{"compound": "amorphous InGaZnO₄ cooled from the melt at 3 K/ps", "system": "In atom (with a share of the trapped electrons; neighbours O at 2.11, 2.21 and 2.39 Å; nearest metal Ga at 2.97 Å; 1.5 Å from the defect) at an O vacancy (charge 0; the missing O was bonded to 1 In, 1 Ga and 2 Zn; nearest metals In at 1.5 Å, Ga at 1.8 Å, Zn at 2.2 Å, Zn at 2.7 Å and Ga at 3.5 Å)", "method": "r²SCAN", "remark": "such values missed their lab check, which had only other elements; a learned potential made the glass; includes a lasting rearrangement of the glass", "nuclear quadrupole interaction constant C_Q(¹¹⁵In) [MHz]": -471, "quadrupolar asymmetry parameter η_Q": 0.43}